An In atom (with a share of the trapped electrons; neighbours O at 2.22, 2.28, 2.29 and 2.44 Å; nearest metal Zn at 2.57 Å; 2.66 Å from the defect) at interstitial H (charge -1; as a hydroxyl; nearest metals Ga at 2.4 Å, In at 2.4 Å, Zn at 2.4 Å, In at 2.7 Å and Ga at 3.4 Å) in amorphous InGaZnO4 quenched at 3 K/ps was studied in LAK ΔSCF on r2SCAN geometries (remark: not checked against measurements; a learned potential made the glass; metals trap two of the electrons, and in HSE06 such forms are almost never as stable as charge +1; includes a lasting rearrangement of the glass; without the cell's charged background, about 0.2 eV higher per unit of positive charge), where its core-level In 3d binding-energy shift (relative to its element's mean in the defect-free film) equals -0.14 eV.